First-principles data

r²SCAN+rVV10 predicts that the reaction Ge-O + NH3 → Ge-NH2 + H-O of one molecule with one Ge-O bond in a-GeO2 (product structure from scission of a representative 1.77 Å bond in a 113° Ge–O–Ge bridge, target Ge originally bound to 4 O, departing O to 2 Ge) (remark: a learned potential made the glass; other bonds change too; the attacked bond doesn't fully break) has a Ge–O distance (attacked atom to leaving atom) of 1.87 Å, a Ge–N_mol distance at the attacked Ge of 2.00 Å, a distance between the attacking molecule's nitrogen and the transferring hydrogen of 2.51 Å and an interatomic distance between the departing O and the migrating H of 1.07 Å.